Calculated properties

| compound | symmetry | case | functional | result |
|---|---|---|---|---|
| ScAuTe₂ | #166 | - | MS0 | D(E) averaged from about 0.2 eV below to about 0.2 eV above EF 0.146 states/eV per atom |
| Pt₆GaSn | #225 | - | DFT-HSE06 | D(E) averaged from about 0.2 eV below to about 0.2 eV above EF 0.363 states/eV per atom |
| Fe₅Co₄Pt | #123 | - | DFT-r2SCAN | D(E) averaged from about 0.2 eV below to about 0.2 eV above EF 0.439 states/eV per atom; spin polarization near EF -43.95 %; largest atomic spin magnetic moment 3.113 Bohr magnetons |
| CoPd₄In₅ | #123 | - | DFT-PBEsol | D(E) averaged from about 0.2 eV below to about 0.2 eV above EF 0.400 states/eV per atom; spin polarization near EF -4.28 %; largest atomic spin magnetic moment 0.651 Bohr magnetons |
| YCoIn | #12 | - | DFT-PBEsol | D(E) averaged from about 0.2 eV below to about 0.2 eV above EF 0.915 states/eV per atom; isotropic shear modulus μ (Hill approximation) 29.03 GPa; E_VRH 78.14 GPa; Poisson's ratio (Voigt–Reuss–Hill average) 0.346; longitudinal sound speed in the polycrystalline material 4.112 km s⁻¹; aggregate shear-wave velocity VS 1.996 km s⁻¹ |
| SrNbPS₂ | #123 | - | MS-PBEl | D(E) averaged from about 0.2 eV below to about 0.2 eV above EF 0.333 states/eV per atom |
| NbO₂ | #141 | +1.5% (001) biaxial strain | DFT-PBEsol | D(E) averaged from about 0.2 eV below to about 0.2 eV above EF 0.279 states/eV per atom; strain energy 11.00 meV/atom; average in-plane normal stress (+ tensile, − compressive) 9.831 GPa |
| Fe₄Pt₃Ni | #47 | - | GAM | D(E) averaged from about 0.2 eV below to about 0.2 eV above EF 0.724 states/eV per atom; spin polarization near EF -64.79 %; largest atomic spin magnetic moment 3.184 Bohr magnetons |
| TaRu₃ | #221 | constrained to the VRu₃ lattice | PBEsol+SOC | D(E) averaged from about 0.2 eV below to about 0.2 eV above EF 0.973 states/eV per atom; mean carrier speed at the Fermi energy 5.355 10⁵ m/s; isotropic shear modulus μ (Hill approximation) 185.7 GPa; E_VRH 485.9 GPa; c11 583.2 GPa; c12 342.6 GPa |
| VMnAl₂ | #123 | +3% (001) biaxial strain | DFT-r2SCAN | D(E) averaged from about 0.2 eV below to about 0.2 eV above EF 0.639 states/eV per atom; mean carrier speed at the Fermi energy 3.276 10⁵ m/s; spin polarization near EF -27.56 %; largest atomic spin magnetic moment 3.240 Bohr magnetons |
| Ru₃ZnSi₂ | #123 | under 12 GPa pressure | LAK | D(E) averaged from about 0.2 eV below to about 0.2 eV above EF 0.541 states/eV per atom |
| K₂IrF₆ | #164 | - | LAK | D(E) averaged from about 0.2 eV below to about 0.2 eV above EF 0.802 states/eV per atom; spin polarization near EF -100 %; largest atomic spin magnetic moment 0.717 Bohr magnetons |